Computed values

According to r2SCAN+D3(BJ)-ATM, Ti$_{2}$Si$_{3}$C$_{5}$ [I$\bar{4}$m2] has a computed maximum bandgap in the neighbourhood of the Fermi energy of 0.520 eV and a computed gap between the highest occupied and lowest unoccupied levels of 0.520 eV.

According to LDA, substitutional Si on the P site (Si$_{P}$) in Ba$_{3}$P$_{2}$O$_{8}$ [R$\bar{3}$m] (1/8 substitution) has a computed maximum bandgap in the neighbourhood of the Fermi energy of 5.164 eV and a computed gap between the highest occupied and lowest unoccupied levels of 0.000 eV.

At the HSE06 level, a neutral Mg-on-Cd antisite (site 1 of 5) in Mg2Cd5STe6 [Cm] (28-atom cell) shows a computed maximum bandgap in the neighbourhood of the Fermi energy of 1.836 eV and a computed gap between the highest occupied and lowest unoccupied levels of 1.836 eV.

At the r2SCAN+D3(BJ) level, the neutral S vacancy (V$_{S}$) (2-fold site) in bismuth sulfide (Bi$_{2}$S$_{3}$) [P$\bar{1}$] (30-atom host supercell) shows a computed maximum bandgap in the neighbourhood of the Fermi energy of 0.520 eV and a computed gap between the highest occupied and lowest unoccupied levels of 0.452 eV. In experiments on undoped Bi2S3 (phase not stated), the band gap is 1.3 eV (direct, approximate).